First-principles data

Within r2SCAN+rVV10, MoCs<sub>2</sub>Se<sub>4</sub> in Pnma is found to have an electron mass parallel to the b-axis of 0.91 m_e, an effective electron mass in the a direction of 1.5 m_e and an electron mass parallel to the c-axis of 1.7 m_e. Within DFT-r2SCAN, NaCs<sub>2</sub>PO<sub>4</sub> in P2<sub>1</sub>/m is found to have a cell volume per atom of 18 Å³ per atom.